We ran hybrid DFT (HSE06) on ThZnSbN (P4/nmm) and found that its calculated direct band gap is 0.46 eV.
We ran hybrid DFT (HSE06) on ScBiSe₃ (R3m, No. 160) and found that its calculated direct band gap is 1.51 eV.
We ran hybrid DFT (HSE06) on two-layer pseudowollastonite (CaSiO₃) (C2/c, No. 15) and found that its calculated direct band gap is 6.59 eV.
When TaVO5 (P4/n) is calculated with r²SCAN+U, the calculated direct band gap is 2.45 eV and the calculated band gap with SOC is 2.33 eV.
We ran hybrid DFT (HSE06) on RuIr2ZnGa2Ge2 (Pnn2) and found that its calculated direct band gap is 0.32 eV.
When AgNaAs₂Se₄ (Pc, No. 7) is calculated with hybrid DFT (HSE06), the calculated direct band gap is 1.46 eV.
We ran hybrid DFT (HSE06) on Hg₆Rb₂S₇ (P4₂nm, No. 102) and found that its calculated direct band gap is 1.52 eV.
In experiments on CdSiAs2 (I-42d), the band gap is 1.51 eV (chalcopyrite), the band gap is 1.6 eV (chalcopyrite, 298 K) and the density is 5.12 g/cm³ (chalcopyrite, from lattice constants). We ran hybrid DFT (HSE06) on chalcopyrite CdSiAs2 (I-42d) and found that its calculated direct band gap is 1.43 eV, its calculated band gap with SOC is 1.38 eV, its volumetric mass density is 5.03 g/cm3 and its energy relative to competing phases is -42 meV/atom.
When Be₃SiO₅ (P1̄, No. 2) is calculated with hybrid DFT (HSE06), the calculated direct band gap is 7.56 eV.
We ran hybrid DFT (HSE06) on LiTlGaSbO6 (R3) and found that its calculated direct band gap is 2.59 eV.
We ran hybrid DFT (HSE06) on Ba4Ga5AlO12Te (I-4) and found that its calculated direct band gap is 3.07 eV and its calculated band gap with SOC is 2.86 eV.
We ran HSE06+D3 on SiS₂F₁₂ (R3̄, No. 148) and found that its calculated direct band gap is 7.55 eV, its volumetric mass density is 2.38 g/cm3 and its energy relative to competing phases is 42 meV/atom.
We ran hybrid DFT (HSE06) on CuCsGeSe₃ (P222₁, No. 17) and found that its calculated direct band gap is 1.53 eV, its volumetric mass density is 5.14 g/cm3 and its energy relative to competing phases is 74 meV/atom.
When Ge₂TeI₂ (R3̄m, No. 166) is calculated with hybrid DFT (HSE06), the calculated direct band gap is 1.67 eV.
When 1:2 ordered perovskite Nb₂MgBa₃O₉ is calculated with hybrid DFT (HSE06), the calculated direct band gap is 4.48 eV.
When Hf2ZrO3N2 (Cmcm) is calculated with hybrid DFT (HSE06), the calculated direct band gap is 4.43 eV.
We ran hybrid DFT (HSE06) on TiMgLi₂O₄ (Pmn2₁, No. 31) and found that its calculated direct band gap is 6.89 eV.
When PbF₄ (I4/mmm, No. 139) is calculated with hybrid DFT (HSE06), the calculated direct band gap is 4.03 eV and the calculated band gap with SOC is 3.68 eV.
When Al₂Zn₃Ge₃P₈ (P4̄, No. 81) is calculated with hybrid DFT (HSE06), the calculated direct band gap is 1.94 eV.
We ran DFT (r2SCAN) on AlZn₂O₂N (Cmc2₁, No. 36) and found that its calculated direct band gap is 2.30 eV.
When ZnSi₃P₂ (I4̄m2, No. 119) is calculated with hybrid DFT (HSE06), the calculated direct band gap is 0.68 eV, the volumetric mass density is 3.01 g/cm3 and the energy relative to competing phases is 59 meV/atom.
We ran hybrid DFT (HSE06) on ScTi4Ni4CuGe5 (Imm2) and found that its calculated direct band gap is 0.46 eV, its volumetric mass density is 6.55 g/cm3 and its energy relative to competing phases is 55 meV/atom.
We ran hybrid DFT (HSE06) on NiO₂ (Pnnm, No. 58) and found that its calculated direct band gap is 0.58 eV.
When MgPd3O7 (R-3) is calculated with DFT (r2SCAN), the calculated direct band gap is 1.68 eV.